First-principles data

At the r²SCAN+rVV10 level, C22H28K2O14 (P-1) shows a hole effective mass at 8 degrees from the crystallographic a direction of 37 mₑ. At the r²SCAN level, Fr2RbF3 (Immm) shows a hole effective mass along [010] of 0.72 mₑ and a m_h* (∥ a) of 16 mₑ. At the r²SCAN level, TcRbF8 (P4/nmm, #129) shows a hole effective mass m_h* in the (001) plane of 25 mₑ. At the r²SCAN+rVV10 level, GaSrCsSe3 (Cmcm, #63) shows a m_h* (∥ a) of 0.39 mₑ, a hole effective mass along [010] of 5.0 mₑ and a c-axis hole effective mass of 29 mₑ. At the r²SCAN level, RuAgCl6 (R-3, #148) shows a hole effective mass m_h* in the (001) plane of 4.1 mₑ and a c-axis hole effective mass of 6.9 mₑ. At the r²SCAN level, TmNaP2O7 (C2, #5) shows a hole effective mass along a direction 22° from [101] of 3.0 mₑ, a hole effective mass along [010] of 3.3 mₑ and a m*_h (∥ [10−1]) of 9.2 mₑ. According to r²SCAN, CaCF (C2/m, #12) has a m_h* (∥ a) of 1.8 mₑ and a hole effective mass along [010] of 2.0 mₑ. According to r²SCAN+rVV10, Mg3Tl4Cl10 (I4/mmm, #139) has a hole effective mass m_h* in the (001) plane of 1.6 mₑ and a c-axis hole effective mass of 9.1 mₑ. At the r²SCAN level, K2BF6 (Cm, #8) shows a m_h* (∥ a) of 18 mₑ and a hole effective mass along [010] of 42 mₑ. According to r²SCAN+rVV10, LaPmO2Br2 (P4mm) has a hole effective mass m_h* in the (001) plane of 1.6 mₑ and a c-axis hole effective mass of 1.3 mₑ. According to r²SCAN+rVV10, AlZn2AgTe4 (I-42m, #121) has a hole effective mass m_h* in the (001) plane of 0.59 mₑ and a c-axis hole effective mass of 0.53 mₑ. According to r²SCAN+rVV10, C14H6CrO6S (P-1) has a hole effective mass at 10 degrees from the crystallographic a direction of 7.9 mₑ, a hole effective mass along a direction 23° from [01−1] of 15 mₑ and a hole effective mass along a direction 15° from [011] of 46 mₑ.